A surface Mo atom (bonded to 10 Mo, and to 2 C and Ni of the adsorbate; 0.1 Å above the adsorbate-free surface's top heavy atom; one of 2 alike) beside reacted NiCp2 (split into C10H9Ni (on Mo) and H (on Mo)) on adsorbate-free Mo (110) facet (adsorbed at an areal density of 0.89/nm²) was studied in RPBE ΔSCF on r²SCAN+rVV10 geometries (remark: its lab check passed, but had no case like this; other products may be lower), where its Mo 3d5/2 binding energy (referenced to the Fermi level, calibrated to one measured line) equals 227.69 eV and its Mo 3d5/2 core-level shift with respect to the substrate line equals -0.20 eV.